| Formula | Symmetry | System | Functional | Remark | Isotropic component of the ⁹¹Zr hyperfine tensor [MHz] |
|---|---|---|---|---|---|
| monoclinic zirconia | - | pair made of an oxygen vacancy and a lanthanum substitutional on zirconium, charge +2, spin 1/2, on the O site with 3 Zr at a mean 2.09 Å, about C1 symmetry, nucleus: Zr with 7 O at 2.04 to 2.25 Å, 2.21 Å from the atom with the most spin | DD-PBE0 on HSE06 geometries | the isotropic part is numerically unsure by about 3 MHz; the isotropic part lacks core polarization | 8.43 |
| ordered Hf0.5Zr0.5O2 | Pc | pair made of a strontium substitutional on hafnium and a scandium substitutional on hafnium, polar orthorhombic phase, Hf and Zr in alternate (001) planes, charge 0, spin 1/2, about C1 symmetry, nucleus: Zr with 7 O at 2.02 to 2.32 Å, 2.12 Å from the atom with the most spin | PBEsol on HSE06 geometries | a lower, rearranged state exists; the isotropic part is numerically unsure by about 3 MHz; the isotropic part lacks core polarization | 10.5 |